Formula; Space group; System; Functional; Remark; Result
copper aluminum disulfide (CuAlS2); R3m, #160; -; r²SCAN; -; median energy of optical transitions 6.184 eV
MgCd2SnO4 (magnesium cadmium tin oxide); Imm2, #44; -; r2SCAN+rVV10; -; median energy of optical transitions 4.151 eV
SrLaBiZrO6; R3, #146; -; vdW-DF2; -; median energy of optical transitions 6.321 eV
Hg4Se3S; P-1, #2; -; r2SCAN+D4; -; median energy of optical transitions 4.368 eV
Rb2VSeCl5; I4mm, #107; -; GGA-PBEsol; -; median energy of optical transitions 3.001 eV
La4HfZrO10 (lanthanum hafnium zirconium oxide); Amm2, #38; -; rMS-RPBEl; -; median energy of optical transitions 8.817 eV
Ag2HgSnS2Se2; Cm, #8; -; B3PW91; doubtful; median energy of optical transitions 5.067 eV
oxygen (O); P42/mnm, #136; under 4 GPa; sX-LDA; doubtful: the result may have an error that comes from the set-up or the analysis; median energy of optical transitions 19.56 eV
CsGaSe2 (cesium gallium selenide); Immm, #71; under 8 GPa; rMS-RPBEl; -; median energy of optical transitions 6.166 eV
Ga6As3P2Sb; Cm, #8; +3% uniaxial deformation along [001]; TASK; -; median energy of optical transitions 4.034 eV
In2Al6Sb5As3; P3m1, #156; -; r2SCAN+rVV10; -; median energy of optical transitions 3.998 eV
InGa4AlN6 (indium gallium aluminum nitride); P3, #143; -1.5% uniaxial deformation along [0001]; GGA-PBEsol; -; "median energy of optical transitions 7.183 eV; total energy per atom referenced to zero strain 2.615 meV/atom; uniaxial stress (+ tensile, − compressive) -4.572 GPa"